First-principles data

According to HSE06, Nb on Si's site in β-Si3N4 (P63/m) (charge 0, spin 1/2, about Cs symmetry, nucleus: Si with 4 N at 1.73 to 1.75 Å, 4.58 Å from the atom with the most spin) (remark: the isotropic part lacks core polarization) has a ²⁹Si principal hyperfine coupling constant (smallest in magnitude) of -9.09 MHz, a ²⁹Si hyperfine parameter A<sub>2</sub> (principal values ordered by magnitude) of -9.21 MHz and a ²⁹Si A-tensor eigenvalue of greatest magnitude of -11.5 MHz.

At the HSE06 level, the tin-chromium pair (Sn<sub>Si</sub>–Cr<sub>i</sub>) in Si (charge +1, spin 5/2, about C2v symmetry, nucleus: Si with 3 Si at 2.32 to 2.39 Å, 1 Cr at 2.51 Å and 1 Sn at 2.61 Å, 2.51 Å from the atom with the most spin, mean of 2 alike) (remark: the isotropic part lacks core polarization) shows a ²⁹Si principal hyperfine coupling constant (smallest in magnitude) of 6.69 MHz, a ²⁹Si hyperfine parameter A<sub>2</sub> (principal values ordered by magnitude) of 6.97 MHz and a ²⁹Si A-tensor eigenvalue of greatest magnitude of 9.20 MHz.

According to HSE06, the silicon-titanium pair (Si<sub>Hf</sub>–Ti<sub>Hf</sub>) in monoclinic HfO<sub>2</sub> (charge -1, spin 1/2, about C1 symmetry, nucleus: Si with 4 O at 1.65 to 1.73 Å and 1 Ti at 2.83 Å, part of the defect, 2.83 Å from the atom with the most spin) (remark: the isotropic part lacks core polarization) has a ²⁹Si principal hyperfine coupling constant (smallest in magnitude) of -5.80 MHz, a ²⁹Si hyperfine parameter A<sub>2</sub> (principal values ordered by magnitude) of -6.18 MHz and a ²⁹Si A-tensor eigenvalue of greatest magnitude of -7.84 MHz.

At the HSE06 level, silicon-site mercury in α-quartz SiO<sub>2</sub> (P3<sub>2</sub>21, #154) (charge +1, spin 3/2, about C1 symmetry, nucleus: Si with 4 O at 1.60 to 1.67 Å, 1.67 Å from the atom with the most spin) (remark: a lower, rearranged state exists; the ground state is unsure; the isotropic part lacks core polarization) shows a ²⁹Si principal hyperfine coupling constant (smallest in magnitude) of 10.4 MHz, a ²⁹Si hyperfine parameter A<sub>2</sub> (principal values ordered by magnitude) of 11.1 MHz and a ²⁹Si A-tensor eigenvalue of greatest magnitude of 11.7 MHz.

At the HSE06 level, the silicon-silicon pair (Si<sub>Al</sub>–Si<sub>Al</sub>) in θ-Al<sub>2</sub>O<sub>3</sub> (C2/m, #12) (charge -1, spin 1/2, on the Al site with 4 O at a mean 1.77 Å and the Al site with 6 O at a mean 1.93 Å, about Cs symmetry, nucleus: Si with 3 O at 1.67 to 1.70 Å and 1 Si at 2.23 Å, part of the defect and with the most spin) (remark: this charge is never the stable one; the isotropic part lacks core polarization) shows a ²⁹Si principal hyperfine coupling constant (smallest in magnitude) of -64.9 MHz, a ²⁹Si hyperfine parameter A<sub>2</sub> (principal values ordered by magnitude) of -66.3 MHz and a ²⁹Si A-tensor eigenvalue of greatest magnitude of -120 MHz.

According to HSE06, the gallium-oxygen pair (Ga<sub>Si</sub>–O<sub>C</sub>) in 4H-SiC (4H polytype, charge 0, spin 1/2, on the hexagonal site of Si and the quasi-cubic site of C, about C1 symmetry, nucleus: Si with 4 C at 1.88 to 1.89 Å, 2.9 Å from the atom with the most spin) (remark: the isotropic part lacks core polarization) has a ²⁹Si principal hyperfine coupling constant (smallest in magnitude) of -29.8 MHz, a ²⁹Si hyperfine parameter A<sub>2</sub> (principal values ordered by magnitude) of -30.8 MHz and a ²⁹Si A-tensor eigenvalue of greatest magnitude of -34.1 MHz.